DFT results

Compound; Symmetry; Case; Theory; Remark; Result
NH2/NH3-terminated AlN(0001) (3:1, one ligand on every top Al) after HCl adsorption at 4.0 nm⁻²; -; surface unit cell of 1.00 nm²; r²SCAN+rVV10; the polar slab has an unscreened field; "pre-modification mean Bader charge of surface N that becomes bonded to 1 added H -1.52 e; mean QTAIM (Bader) atomic charge of surface N in the modified surface, 1 added H attached -1.44 e"
reactant complex of the gas-phase ligand exchange Rh(EtCp)(chd) + AlH3 → RhH(chd) + AlH2(EtCp); -; "singlet; chd: 1,3-cyclohexadiene"; r²SCAN-D4//ωB97X-D3(BJ); not checked against measurements; enthalpy relative to the separated reactants at 298 K -52.8 kJ mol⁻¹
Na atom inserted into amorphous Y2O3; -; defect charge +1, ensemble average over cells; r²SCAN; "not checked against measurements; a learned potential made the glass; a lower path may be missing"; diffusion barrier for 10 Å of travel starting at the global-minimum site 3.21 eV
otherwise clean Si(001)-2×1 with rebonded SB steps; -; reaction Cl* + H* → HCl(g) (recombinative desorption) at the two atoms of the upper terrace's last dimer (Ge-Cl and Ge-H), 4.73 nm² cell; HSE06-D3(BJ)//r²SCAN+rVV10; "r2SCAN+rVV10 missed its lab check on barriers; a structure isn't fully relaxed; the saddle may be that of another motion; the steps were kept buckled, though a level form with spins is lower in some methods"; "activation energy 1.81 eV; backward barrier from the adsorbed products 0.09 eV; ΔE‡_overall, largest rise from any state to a subsequent one, desorption step included 1.89 eV"
gaseous W(NH2)4Cl; -; -; ωB97X-D3(BJ); -; molecular dipole moment 4.81 D
CuAu-I ordered InGaAs2; P-4m2; Si on In's site next to a vacancy of In, In and Ga in alternate (001) planes (the real alloy is mostly random), charge -1, Cs symmetry, local vibrational mode: the 3rd highest of 3; r²SCAN; -; "kinetic energy distribution (KED) fraction for the Si atom in the defect 0.81; mode kinetic energy fraction on As at 2.44 Å from the defect Si atom (higher value of 2 such neighbors) 0.07; fraction of the mode's kinetic energy on an As atom 2.44 Å from the defect's Si (smaller fraction of 2 such atoms) 0.07; tilt of the defect Si atom's oscillation direction away from the c-axis 90 degrees"
Nb4N3; I4/mmm, No. 139; substitutional Sn impurity at the N site (Sn_N), lowest-energy inequivalent site; PBEsol on r²SCAN geometries; not checked against measurements; defect formation energy of dissolved Sn, chemical potentials set by bulk Sn and N2 9.91 eV
quartz (SiO2); P3_221, No. 154; F-vacancy pair (F_O–V_O), N↑ − N↓ equivalent to 1 μB at q = +2 and 0 μB at q = +1, higher-lying local minimum at q = +2; DD-r²SCAN; "one charge is never the lowest (negative U); the pair isn't bound at some charges; such values missed their lab check"; 0 K emission peak width (FWHM) for capture of a CBM electron by the +2 charge state 0.76 eV
Ru(acac)2(CO)2* → Ru(CH3C(O)CHC(CH2)O)(acac)(CO)2* + H* step on ruthenium (10-15) bearing 5.9 adsorbed Al atoms per nm²; -; 1.69 nm² cell, acac: acetylacetonate; harmonic transition-state theory on optB88-vdW//rev-vdW-DF2; "the same calculation in rev-vdW-DF2 missed its lab check on clean surfaces' barriers; may be too fast, as any rise to the separated fragments isn't counted"; "log10(k1/s⁻¹), forward step, T = 200 °C 6.8; log10(k1/s⁻¹), forward step, T = 300 °C 7.8; log10(k1/s⁻¹), forward step, T = 400 °C 8.5; log10 of the reaction probability per gas-surface collision at 300 °C 0.0"
•Ge≡Ge3 defect near the GeO2/Ge(110) interface; -; 0.7 Å deep in the Ge from interface 2, EF = Ev(Ge), H2-molecule reservoir; HISS; "one site in one model; not checked against measurements"; "E^f (q = +1), H-passivated site as reference 1.04 eV; E^f (q = 0), H-passivated site as reference 0.89 eV; E^f (q = -1), H-passivated site as reference 1.30 eV"
the fourth intermediate in the aqueous cleavage of the Si-Si bond of SiF3-SiF3 (a cluster model of silicon) by F⁻; -; "3 further explicit waters, etchant at 1 mol/L, associative path; at this point: with the bond broken and a new group on the center"; ωB97M-V/SMD//B3LYP-D4; -; "intrinsic atomic orbital (IAO) charge on the Si center 2.06 e; q_IAO(leaving Si) 0.96 e; Wiberg bond index (WBI) for the new Si-O bond 0.67"
H2PO4⁻-mediated Si–N bond scission in the SiCN model cluster Si(CH2SiH3)(OH)2-NHSiH3 in water; -; 3 additional explicit water molecules, 1 M etchant, associative mechanism; r²SCAN-D4/SMD//B3LYP-D4; "this method missed its lab check; ωB97M-V's Si-N barriers are far below those from measured etch rates"; "effective activation Gibbs energy at 25 °C (maximum rise above the lowest preceding minimum, reactants included) 54.3 kJ mol⁻¹; common logarithm of the transition-state theory (TST) rate per bond per second in 1 molar etchant at 25 °C 3.3"